{"formula": "gallium nitride GaN", "case": "point defect Co_i, charge +2, spin 3/2, about C3v symmetry, nucleus: Ga with 4 N at 1.94 to 1.98 Å, 3.82 Å from the atom with the most spin, mean of 3 alike", "xc": "DD-PBE0 on HSE06 geometries", "CQ(⁶⁹Ga) [MHz]": 8.98, "Voronoi spin population of the atom [electrons]": 0.002}
{"formula": "fluorine incorporated in place of oxygen in an amorphous oxide of In, Ga and Zn in the atomic ratio 2:1:3", "case": "site: O, original neighbors: In 2.10 Å, In 2.10 Å, Zn 2.17 Å, In 2.26 Å", "xc": "HISS", "remark": "a learned potential made the glass; not checked against measurements; one site in one model", "reaction energy ΔE for V_O (charge 0) + ½F2 → filled site (charge +1) with EF at the conduction band minimum (negative if favourable) [eV]": -5.20, "reaction energy ΔE for V_O (charge +2) + ½F2 → filled site (charge +1) with EF at the conduction band minimum (negative if favourable) [eV]": -4.84}
{"formula": "individual Ru adatom on Co(0001) at +1.5% (tensile) in-plane biaxial strain", "xc": "RPBE", "nearest-neighbor Co distance at the saddle point of the minimum-barrier hop [Å]": 2.32, "Δz from the clean surface's topmost atom, at the saddle point of the hop with the lowest activation energy [Å]": 1.80, "Bader charge at the saddle point for the most favorable hop [e]": -0.14, "magnitude of the adatom's Hirshfeld spin moment at the transition state of the lowest-barrier hop [μ_B]": 2.08}
{"formula": "amorphous indium gallium zinc oxide with an atomic ratio of In:Ga:Zn = 1:1:2", "case": "O atom (bonded to 1 In and 3 Zn; 3.13 Å from the defect) at interstitial H (charge +1; as a hydroxyl; nearest metals Zn at 2.6 Å, In at 2.6 Å, In at 2.8 Å, Zn at 2.8 Å and Ga at 3.0 Å)", "xc": "HSE06 on r²SCAN geometries", "remark": "such values missed their lab check; a learned potential made the glass; the sign means little, as η is near 1", "C_Q(¹⁷O) [MHz]": -0.99}